Crystal	Case	Theory	Remark	Harmonic frequency ω [cm^-1]
otherwise H-covered Si(001)-2×1	gain peak (mostly the symmetric Si-H stretch of SiH3 bonded to Si) in the infrared difference spectrum (after less before, reacting groups only, field normal to the surface, 20 cm-1 line width) of the step Si2H6(g) → SiH3* + SiH3* (at the two atoms of one dimer (bare Si and bare Si)), 2.4 nm² cell	r2SCAN+rVV10	the product may have lower forms	2199